Simulation summary

Calculations on N on O's site with added F near the interface of amorphous HfO2 on amorphous In2O3 (0.6 Å into the amorphous In2O3 from interface 1) with HSE06 (remark: one site in one model; includes a wider rearrangement of the stack; not checked against measurements) yield a binding energy of F relative to a free F atom (positive if bound), charge state +2 before and after binding of 3.42 eV.
Calculations on a Si dangling bond (backed by three Si, a centre of the Pb family) with added F near the interface of Si2N2O on Si(001) (0.9 Å into the Si from interface 1) with HSE06 (remark: one site in one model; the site was built around H, so may be tight; a lower structure may be missing; not checked against measurements) yield a binding energy of F relative to a free F atom (positive if bound), charge state 0 before and after binding of 5.34 eV, a dissociation energy to release a free F atom with the Fermi level at the VBM of Si (positive if bound) of 5.21 eV, an E_bind (isolated F atom reference, E_F = E_V + E_g/2 of Si, > 0 if bound) of 5.34 eV and a dissociation energy to release a free F atom with the Fermi level at the CBM of Si (positive if bound) of 5.32 eV.
With HISS, we obtain for an N vacancy plus F close to the interface between Al2O3 and the (0001) face of Al0.25Ga0.75N (1.5 Å into the Al0.25Ga0.75N from interface 1, the Ga face, (0001), of Al0.25Ga0.75N against Al2O3) (remark: one site in one model; the defect moves or rebonds away from this site; a lower state of another sort isn't counted; not checked against measurements) an E_b vs. free F atom (E_F = E_V of Al0.25Ga0.75N, positive when bound) of 2.58 eV.
Calculations on an O vacancy with added F near the interface of monoclinic HfO2(001) on amorphous SiO2 (0.2 Å into the monoclinic HfO2 from interface 1) with HISS (remark: one site in one model; the defect moves or rebonds away from this site; includes a wider rearrangement of the stack; its depth differs with its charge; not checked against measurements) yield a binding energy of F relative to a free F atom (positive if bound), charge state +1 before and after binding of 7.20 eV, a binding energy of F relative to a free F atom (positive if bound), charge state -1 before and after binding of 6.34 eV, a binding energy (positive if bound) relative to a free F atom (Fermi level at the VBM of monoclinic HfO2) of 0.13 eV, a binding energy (positive if bound) relative to a free F atom (Fermi level at mid-gap of monoclinic HfO2) of 3.38 eV and a binding energy (positive if bound) relative to a free F atom (Fermi level at the CBM of monoclinic HfO2) of 6.12 eV.
With HSE06, we obtain for a •N≡Ga3 dangling bond with an added F, near the interface of SiO2 on polar-face GaN (1.1 Å into the GaN from interface 2, the N face, (000-1), of GaN against SiO2) (remark: one site in one model; the site was built around H, so may be tight; a lower structure may be missing; the passivant doesn't stay bonded at the defect; the defect moves or rebonds away from this site; not checked against measurements) a binding energy of F relative to a free F atom (positive if bound), charge state -1 before and after binding of 1.32 eV and a F binding energy relative to the gas-phase atom (positive when bound, electron chemical potential at the GaN CBM) of 2.29 eV.
Calculations on an interfacial N dangling bond backed by two Al and one Ga, with F added, in Si3N4 on the polar faces of Al0.25Ga0.75N (1.0 Å into the Al0.25Ga0.75N from interface 2, the N face, (000-1), of Al0.25Ga0.75N against Si3N4) with HISS (remark: one site in one model; the site was built around H, so may be tight; a lower structure may be missing; a nearby site is lower; a lower state of another sort isn't counted; not checked against measurements) yield a binding energy of F relative to a free F atom (positive if bound), charge state 0 before and after binding of 2.63 eV and an E_b vs. free F atom (E_F = E_V of Al0.25Ga0.75N, positive when bound) of 2.63 eV.
With HSE06+D3(BJ), we obtain for (V_S + F) near the interface of monolayer MoS2 with an overlying amorphous SiO2 film (1.5 Å into the monolayer MoS2 from interface 1) (remark: one site in one model; not checked against measurements) a binding energy of F relative to a free F atom (positive if bound), charge state +1 before and after binding of 5.40 eV, a binding energy of F relative to a free F atom (positive if bound), charge state 0 before and after binding of 4.29 eV, an energy to remove the bound F as a free atom, with E_F at the VBM of monolayer MoS2 of 5.35 eV and a binding energy (positive if bound) relative to a free F atom, Fermi level at mid-gap of monolayer MoS2 of 4.29 eV.
Calculations on an O vacancy with added F near the interface of amorphous La2O3 on amorphous SiO2 (2.4 Å into the amorphous La2O3 from interface 1) with HISS (remark: one site in one model; not checked against measurements) yield a binding energy of F relative to a free F atom (positive if bound), charge state +1 before and after binding of 7.04 eV and a binding energy of F relative to a free F atom (positive if bound), charge state 0 before and after binding of 6.78 eV.
Calculations on a •N≡Ga3 dangling bond with an added F, near the interface of Si3N4 on polar-face GaN (1.1 Å into the GaN from interface 2, the N face, (000-1), of GaN against Si3N4) with HISS (remark: one site in one model; the site was built around H, so may be tight; a lower structure may be missing; the passivant doesn't stay bonded at the defect; the defect moves or rebonds away from this site; its depth differs with its charge; not checked against measurements) yield a binding energy of F relative to a free F atom (positive if bound), charge state -1 before and after binding of 3.25 eV, a fluorine binding energy referenced to the isolated atom (Fermi energy at the center of the GaN bandgap, positive if favorable) of 3.25 eV and a F binding energy relative to the gas-phase atom (positive when bound, electron chemical potential at the GaN CBM) of 5.13 eV.
Calculations on an N vacancy with added F near the interface of Al2O3 on GaN(0001) (1.5 Å into the GaN from interface 1, the Ga face, (0001), of GaN against Al2O3) with HSE06 (remark: one site in one model; the defect moves or rebonds away from this site; includes a wider rearrangement of the stack; a lower state of another sort isn't counted; not checked against measurements) yield an E_b vs. free F atom (E_F = E_V of GaN, positive when bound) of 2.46 eV.
With HISS, we obtain for a C dangling bond (backed by three Si, a C adatom over a second-layer C) with added F near the interface of SiO2 on the polar faces of 4H-SiC (model 2) (0.4 Å into the amorphous SiO2 from interface 1, the Si face, (0001), of 4H-SiC against SiO2) (remark: one site in one model; the site was built around H, so may be tight; a lower structure may be missing; not checked against measurements) a binding energy of F relative to a free F atom (positive if bound), charge state 0 before and after binding of 4.77 eV, an E_b(F) (free-atom reference, E_F = E_V of 4H-SiC, positive if bound) of 1.89 eV, a binding energy relative to an isolated F atom with the Fermi level at midgap of 4H-SiC (positive = bound) of 3.73 eV and a binding energy relative to an isolated F atom with the Fermi level at the conduction band minimum of 4H-SiC (positive = bound) of 4.77 eV.
With HSE06, we obtain for a •N≡Ga3 dangling bond with an added F, near the interface of SiO2 on polar-face Al0.25Ga0.75N (1.1 Å into the Al0.25Ga0.75N from interface 2, the N face, (000-1), of Al0.25Ga0.75N against SiO2) (remark: one site in one model; the site was built around H, so may be tight; a lower structure may be missing; the passivant doesn't stay bonded at the defect; the defect moves or rebonds away from this site; not checked against measurements) a binding energy of F relative to a free F atom (positive if bound), charge state -1 before and after binding of 2.02 eV, a fluorine binding energy referenced to the isolated atom (Fermi energy at the center of the Al0.25Ga0.75N bandgap, positive if favorable) of 1.90 eV and a F binding energy relative to the gas-phase atom (positive when bound, electron chemical potential at the Al0.25Ga0.75N CBM) of 3.31 eV.
With HSE06, we obtain for a Ge dangling bond with three O back-bonds plus an added F atom near the interface between GeO2 and Ge(111) (5.9 Å into the amorphous GeO2 from interface 2) (remark: one site in one model; its depth differs with its charge; the site was built around H, so may be tight; a lower structure may be missing; not checked against measurements) a dissociation energy to release a free F atom with the Fermi level at the VBM of Ge (positive if bound) of 4.78 eV and an E_bind (isolated F atom reference, E_F = E_V + E_g/2 of Ge, > 0 if bound) of 5.11 eV.
With HSE06, we obtain for F added to a regular Si-Si bond near the interface of SiO2 on Si-strained Si0.75Ge0.25(001) (1.6 Å into the Si0.75Ge0.25 from interface 1) (remark: one site in one model; not checked against measurements) a binding energy of F relative to a free F atom (positive if bound), charge state +1 before and after binding of 5.30 eV, an E_b vs. free F atom (E_F = E_V of Si0.75Ge0.25, positive when bound) of 4.18 eV and a fluorine binding energy referenced to the isolated atom (Fermi energy at the center of the Si0.75Ge0.25 bandgap, positive if favorable) of 3.73 eV.